Calculated properties

We ran HSE06 on LiScO₂ (lithium scandate) (Pnma) and found that its calculated VBM–CBM gap is 5.89 eV.

When chalcopyrite BeGeAs₂ is calculated with r2SCAN+rVV10, the G is 59 GPa and the E is 141 GPa.

When Li₅Mn₂P₃O₆ (P2) is calculated with HSE06, the largest atom-resolved magnetic moment is 4.20 Bohr magnetons, the μ_0M_s is 0.00 T and the energetic preference for ferromagnetism over the lowest-lying alternative ordering is -337 meV per magnetic atom.

When Ba₃P₂F₄ (C222) is calculated with r2SCAN, the heat of formation is -3.09 eV atom⁻¹.